Calculated properties

thermal ALD of Cu on Cu(111) from Cu(acac)2, then CH3CH2I, then H2, doses: 10 Pa for 2 s then 100 Pa for 10 s then 100 Pa for 10 s, with 5 s purges, acac: acetylacetonate / a mean-field microkinetic model on RPBE//rev-vdW-DF2 (worse than guessing on published processes) (remark: this model missed its lab check; the precursor already loosens a ligand as it lands; the model has no sink for the precursor's carbon, so any that stays limits growth; no growth of Cu; that may be false, as this functional puts deposition too far uphill) / net Cu deposition per ALD cycle at 100 °C 0.00 atoms/nm² / net Cu deposition per ALD cycle at 200 °C 0.00 atoms/nm² / net Cu deposition per ALD cycle at 300 °C -0.040 atoms/nm²